First-principles data

Calculations on Ag5Cu in P4/mmm, #123 with PET-OMat-S (machine-learned potential) (remark: without LO-TO splitting) yield a highest zone-center phonon frequency of 179 cm⁻¹.
Calculations on a sheet of In2SiS2Se in P-1 (1 layer) with r2SCAN-L yield an ionization potential of 5.09 eV.
With HSE06 hybrid DFT, we obtain for P substituting for O (next to 2 Cu) in Sr2CuO3 in Immm (1 in 15) (remark: doubtful: the cells may be in different spin or electronic states, so their differences needn't come from the stated change) a density of states within about 0.4 eV of the Fermi level of 0.039 states/eV per atom.
Calculations on an ultrathin sheet of MgSn4ZnO6 with DFT-LDA (remark: doubtful) yield an electron affinity of 2.51 eV.
Calculations on the (10-11) VMo6 surface in R-3m, #166 (film thickness 7.5 Å) with DFT (PBEsol) yield a work function of 4.16 eV.
With optB86b-vdW, we obtain for Mg2Sc2Pd5Pt7 in I-42m, #121 (remark: doubtful: it includes the strain energy of another functional's geometry) a formation energy of -0.77 eV per atom.
With HSE06 hybrid DFT, we obtain for BaCu2Sb2Se6 in P-1, #2 a lattice constant a of 6.116 Å, a lattice constant b of 7.334 Å, a lattice constant c of 8.872 Å, a density of 4.543 g/cm³, a mean distance to the nearest neighbour of 2.518 Å and a shortest distance between two atoms of 2.391 Å.
Calculations on the (11-20) ZnIn4P4S surface in R3m, #160 (film thickness 6.2 Å) with r2SCAN meta-GGA yield an electron affinity of 4.49 eV.
With DFT (PBEsol), we obtain for the (0 1 0) WCrO4 surface in Cmmm, #65 (film thickness 13.4 Å) (remark: not the ground state) a density of states within about 0.2 eV of the Fermi level of 0.319 states/eV per atom and a largest spin moment on one atom of 2.451 μB.
With HSE06 hybrid DFT, we obtain for the (1 0 0) AgZnAsO4 surface in I-4, #82 (film thickness 7.5 Å) a theoretical smallest direct gap of 2.812 eV.
Calculations on Se substituting for S (3-fold site) in Bi3S4 in R-3m (1 in 16) with rVV10 yield a density of states within about 0.4 eV of the Fermi level of 0.358 states/eV per atom.
With HSE06 hybrid DFT, we obtain for arsenic incorporated on the sulfur sublattice in Rb2Cu2STe in Amm2, #38 (substitution level 1/6) a theoretical widest gap near the Fermi level of 1.176 eV, a theoretical gap between filled and empty levels of 1.160 eV, a net spin moment of the cell of 1 μB and a largest spin moment on one atom of 0.311 μB.
Calculations on TiAlIr2Co8 in P-4m2, #115 with r2SCAN meta-GGA (remark: doubtful) yield a reflectance at 589 nm of 60.05 %, a refractive index at 589 nm of 3.310, an extinction coefficient at 589 nm of 3.816, a refractive index at 193 nm of 1.255 and an extinction coefficient at 193 nm of 1.829.
With PET-OMat-S (machine-learned potential), we obtain for Mn2Fe3Ge3 in R-3m, #166 a bulk modulus of 207 GPa.
Calculations on the (11-20) surface of KZnP in P63/mmc (6.1 Å film) with DFT (PBEsol) yield a theoretical band gap of 1.10 eV.
With HSE06 hybrid DFT, we obtain for the (1 0 0) Ag2Zn2Sn surface in P4/mbm, #127 (film thickness 11.8 Å) (remark: doubtful: it includes the strain energy of another functional's geometry) a surface energy of 0.48 J/m².
With DFT (PBEsol), we obtain for the (0 0 1) Co4Ni5 surface in I4/mmm, #139 (film thickness 6.9 Å) a density of states within about 0.2 eV of the Fermi level of 1.254 states/eV per atom, a spin polarisation near the Fermi level of -76.39 % and a largest spin moment on one atom of 1.908 μB.
With DFT (PBEsol), we obtain for MgY2Zn4 in C2/m, #12 a volume of 19.4 Å³ per atom.
With r2SCAN meta-GGA, we obtain for the (11-20) CaLaRh4In2 surface in P-6m2, #187 (film thickness 4.5 Å) a density of states within about 0.2 eV of the Fermi level of 0.756 states/eV per atom.
Calculations on rhenium incorporated on the indium sublattice (site 2 of 2) in γ-InSe in R3m, #160 (substitution level 1/14) with r2SCAN+rVV10 (remark: doubtful) yield a lattice constant c of 25.20 Å.
With DFT (PBEsol), we obtain for Cs2SnCl6 in P-3m1 a mean electron effective mass of 0.68 electron masses.
With DFT (PBEsol), we obtain for K5LiSb2 in R-3m, #166 (remark: without LO-TO splitting) a highest zone-center phonon frequency of 457 cm⁻¹.
Calculations on the (110) surface of Heusler Rh2CuSn in Fm-3m (4.3 Å film) with HSE06 hybrid DFT (remark: doubtful: it includes the strain energy of another functional's geometry) yield a surface energy of 1.79 J/m².
With HSE06 hybrid DFT, we obtain for FrYO2 in P63/mmc, #194 a theoretical smallest direct gap of 4.300 eV.